DFT results

Task: estimate the HSE06 hybrid DFT result for the (001) facet of SnTe in Pnma, no. 62 (terminated by Sn over Te, from the bulk band edges).
Answer: CBM depth below vacuum 3.86 eV
In the lab, SnTe (Fm-3m) shows an electron affinity of 4.2 eV (8e+20 carriers per cm³, from Al-Al2O3-SnTe junction, tunnelling).

Q: What does r2SCAN+rVV10 give for the (101) facet of ordered CuIn0.5Al0.5Te2 in I-4, no. 82 (terminated by Cu over Te and Cu, from the bulk band edges)?
A: The CBM depth below vacuum is 3.89 eV.

Q: What does HSE06 hybrid DFT give for the (131) facet of CaMg5Se6 in C2/m, no. 12 (terminated by CaMg5Se5 over Se, from the bulk band edges)?
A: The CBM depth below vacuum is 2.43 eV.

Q: What does r2SCAN meta-GGA give for the (011) surface of Rb3NpO4(OH)2·H2O in P21/c (ending in RbO over half a plane of H and H, from the bulk band edges)?
A: The CBM depth below vacuum is 3.15 eV.

Q: What does r2SCAN+rVV10 give for the (11-1) facet of ordered CuAlTe1.5S0.5 in C2, no. 5 (terminated by CuAlTeS over Cu, from the bulk band edges)?
A: The CBM depth below vacuum is 3.72 eV.

Q: What does r2SCAN meta-GGA give for the (11-20) facet of Gd3ScO6 in R-3, no. 148 (terminated by a half-occupied layer of Gd over O, from the bulk band edges)?
A: The CBM depth below vacuum is -0.98 eV.

Q: What does HSE06 hybrid DFT give for the (10-10) facet of Hf2N2S in P-3m1, no. 164 (terminated by a half-occupied layer of S over HfN, from the bulk band edges)?
A: The CBM depth below vacuum is 4.41 eV.

Q: What does r2SCAN meta-GGA give for the (100) facet of BaY2O4 in Pnma, no. 62 (terminated by a half-occupied layer of Ba over O, from the bulk band edges)?
A: The CBM depth below vacuum is -0.51 eV.